First-principles data

When As2CV2 in #166 ((0001) plane strained biaxially by -0.75%) is calculated with N12 (remark: doubtful: the average over energy may be far from the value at the Fermi level itself, and can even change the other way), the density of states within about 0.2 eV of the Fermi level is 0.727 states/eV per atom.
We ran GGA-PBEsol on V5S4 (vanadium sulfide) in #87 ((100) plane strained biaxially by -1.2%) and found that its density of states within about 0.2 eV of the Fermi level is 0.598 states/eV per atom, its energy relative to the unstrained cell is 3.133 meV/atom and its mean in-plane stress, positive in tension is -3.023 GPa.
We ran OFR2 on MnFeGe (manganese iron germanide) in #194 (external pressure of 6 GPa) and found that its density of states within about 0.2 eV of the Fermi level is 0.593 states/eV per atom, its spin polarisation near the Fermi level is -2.78 % and its largest spin moment on one atom is 2.422 μB.
When AsB3Ga2N4 in #44 (keeping the Al2B3N4As lattice) is calculated with r2SCAN+D3(BJ), the density of states within about 0.2 eV of the Fermi level is 0.120 states/eV per atom.
We ran r²SCAN on TiTaIrCo5 intermetallic in #25 and found that its density of states within about 0.2 eV of the Fermi level is 0.754 states/eV per atom, its shear modulus (Hill average) is 147.9 GPa, its Young's modulus (Hill average) is 374.1 GPa, its Poisson's ratio (Hill average) is 0.265, its longitudinal speed of sound in a polycrystal is 6.103 km/s and its transverse speed of sound in a polycrystal is 3.453 km/s.
We ran rev-vdW-DF2 on Pt2CuAl4 in C2/m and found that its density of states within about 0.2 eV of the Fermi level is 0.307 states/eV per atom.
We ran MVS on ordered Ta0.8Nb0.2Mo in #123 and found that its density of states within about 0.2 eV of the Fermi level is 0.694 states/eV per atom.
We ran GGA-PBEsol on InSTe2Y4 in #139 and found that its density of states within about 0.2 eV of the Fermi level is 0.320 states/eV per atom.
We ran AM05 on Fe3NiSi4 (iron nickel silicide) in #146 (external pressure of 7.5 GPa) and found that its density of states within about 0.2 eV of the Fermi level is 0.562 states/eV per atom, its spin polarisation near the Fermi level is -54.50 % and its largest spin moment on one atom is 0.634 μB.
When LiNbPt2 intermetallic in #123 ((001) plane strained biaxially by +1%) is calculated with r²SCAN, the density of states within about 0.2 eV of the Fermi level is 0.578 states/eV per atom, the mean Fermi velocity is 5.691 10⁵ m/s, the energy relative to the unstrained cell is 2.252 meV/atom and the mean in-plane stress, positive in tension is 2.133 GPa.
When Sc2AgLi intermetallic in #63 is calculated with LAK, the density of states within about 0.2 eV of the Fermi level is 0.912 states/eV per atom.
We ran r2SCAN+SOC on K2TaBr6 (potassium tantalum bromide) in #225 and found that its density of states within about 0.2 eV of the Fermi level is 0.851 states/eV per atom.
We ran GGA-PBEsol on Mg4CuGa intermetallic in #97 ((110) plane strained biaxially by +2.4%) and found that its density of states within about 0.2 eV of the Fermi level is 0.360 states/eV per atom and its mean in-plane stress, positive in tension is 2.411 GPa.
When Hf6CuGa2 intermetallic in #189 is calculated with HSE, the density of states within about 0.2 eV of the Fermi level is 0.550 states/eV per atom.
We ran rev-vdW-DF2 on CuFO2 in #20 (-3% biaxial strain in (001), no Poisson relaxation) and found that its density of states within about 0.2 eV of the Fermi level is 0.177 states/eV per atom, its energy relative to the unstrained cell is 12.95 meV/atom and its mean in-plane stress, positive in tension is -6.030 GPa.
We ran DFT-LDA on Pd3SSe4Te in #156 (+1.5% biaxial strain in (0001), no Poisson relaxation) and found that its density of states within about 0.2 eV of the Fermi level is 0.448 states/eV per atom.